formula & space group & method & remark & formation enthalpy [eV/atom] \\
\hline
KPtH$_3$ & P6$_3$/mmc, #194 & RPA@r²SCAN & doubtful: it includes the strain energy of another functional's geometry & -0.13 \\
La$_2$Y$_4$Li$_5$Ag & I4/mmm, #139 & DFT-PBEsol & - & 0.07 \\
GaSCl & P2$_1$/m, #11 & N12 & doubtful: it includes the strain energy of another functional's geometry & -0.88 \\
Ag3TlTiS4 & P-43m & PET-OMAD-S (machine-learned potential) & - & -0.55 \\
ordered SnSi$_{2.5}$Ge$_{1.5}$C$_2$ & R3m, #160 & TM & doubtful: it includes the strain energy of another functional's geometry & 0.31 \\
yavapaiite-type SrGeP$_2$O$_8$ & C2/m, #12 & RPA@r²SCAN & - & -2.55 \\
Cd$_5$Li$_4$ & I4/mmm, #139 & DFT-PBEsol & - & -0.21 \\
AlTaSe$_4$ & P2/m, #10 & r²SCAN+D3(BJ) & - & -0.84 \\